DFT results

Q: What does r2SCAN+rVV10+SOC give for the (110) facet of HfPd2Cu (P4/mmm, #123) (t_film = 7.1 Å) (remark: doubtful: it includes the strain energy of another functional's geometry)?
A: The surface energy per unit area is 1.80 J m⁻².

Task: estimate the PET-OMat-S (machine-learned potential) result for the (10-10) facet of NiPtBi2 (P-3m1, #164) (t_film = 11.1 Å).
Answer: surface energy per unit area 0.65 J m⁻²

Q: What does r2SCAN+D3(BJ) give for the (11-20) facet of MgZn2N2 (P-3m1, #164) (t_film = 6.6 Å)?
A: The surface energy per unit area is 1.72 J m⁻².

Task: estimate the r2SCAN+SOC result for the (100) facet of Sr2Pt2Al3 (C2/m, #12) (t_film = 4.9 Å) (remark: doubtful: it includes the strain energy of another functional's geometry).
Answer: surface energy per unit area 0.97 J m⁻²

Task: estimate the GGA-PBEsol result for the (001) facet of InSnSe3 (P-1, #2) (t_film = 7.2 Å).
Answer: surface energy per unit area 0.25 J m⁻²

Q: What does r2SCAN+rVV10 give for the (001) surface of avogadrite (KBF4) (Pnma) (10.5 Å film)?
A: The surface energy per unit area is 0.26 J m⁻².

Task: estimate the GGA-PBEsol result for the (11-20) facet of InGa2BAs4 (R3m, #160) (t_film = 9.8 Å).
Answer: surface energy per unit area 0.39 J m⁻²

Task: estimate the r²SCAN result for the (11-20) facet of TiPdGe (P63mc, #186) (t_film = 8.4 Å).
Answer: surface energy per unit area 1.80 J m⁻²

Task: estimate the vdW-DF2 result for the (010) facet of Ti13Ni2 (P-1, #2) (t_film = 12.8 Å) (remark: doubtful: it includes the strain energy of another functional's geometry).
Answer: surface energy per unit area 1.75 J m⁻²

Task: estimate the r²SCAN result for the (100) facet of CaLa4N4 (I4/m, #87) (t_film = 8.2 Å).
Answer: surface energy per unit area 0.68 J m⁻²

Task: estimate the r²SCAN result for the (001) facet of scheelite-type RbO4I (t_film = 12.9 Å).
Answer: surface energy per unit area 0.18 J m⁻²

Q: What does GGA-PBEsol give for the (001) surface of AgAsS (Pnma) (8.9 Å film)?
A: The surface energy per unit area is 0.82 J m⁻².

Task: estimate the HSE result for the (100) facet of Fe3Ir (Pmmn, #59) (t_film = 8.0 Å) (remark: doubtful: it includes the strain energy of another functional's geometry).
Answer: surface energy per unit area 1.15 J m⁻²

Q: What does GGA-PBEsol give for the (10-10) surface of Sc2HfZn6 (P6/mmm) (12.9 Å film)?
A: The surface energy per unit area is 1.67 J m⁻².

Task: estimate the r²SCAN result for the (100) facet of RhAsTe (Pca21, #29) (t_film = 9.2 Å).
Answer: surface energy per unit area 0.92 J m⁻²

Task: estimate the PET-OMat-S (machine-learned potential) result for the (110) facet of Fe4Pt3Ni (P4/mmm, #123) (t_film = 3.8 Å).
Answer: surface energy per unit area 2.16 J m⁻²

Q: What does r²SCAN give for the (110) surface of In2Ge (Fm-3m) (4.8 Å film)?
A: The surface energy per unit area is 0.51 J m⁻².

Task: estimate the r²SCAN result for the (110) facet of MgZrRhZn (F-43m, #216) (t_film = 9.1 Å).
Answer: surface energy per unit area 1.51 J m⁻²

Q: What does GGA-PBEsol give for the (110) facet of MoP (I41md, #109) (t_film = 5.6 Å)?
A: The surface energy per unit area is 2.31 J m⁻².

Q: What does LDA give for the (001) facet of Ti2Sn (I4/mmm, #139) (t_film = 4.5 Å)?
A: The surface energy per unit area is 2.70 J m⁻².

Q: What does HSEsol give for the (100) facet of Pt8Al (I4/mmm, #139) (t_film = 8.3 Å) (remark: doubtful: it includes the strain energy of another functional's geometry)?
A: The surface energy per unit area is 2.51 J m⁻².

Q: What does MACE-MPA-0 (machine-learned potential) give for the (001) facet of LaFeF6 (Fm-3m, #225) (t_film = 8.5 Å)?
A: The surface energy per unit area is 0.56 J m⁻².

Q: What does SevenNet-l3i5 (machine-learned potential) give for the (110) facet of Fe2Co (I4/mmm, #139) (t_film = 4.0 Å)?
A: The surface energy per unit area is 1.71 J m⁻².

Task: estimate the GGA-PBEsol result for the (111) facet of Ba2MgH6 (Fm-3m, #225) (t_film = 9.2 Å).
Answer: surface energy per unit area 0.31 J m⁻²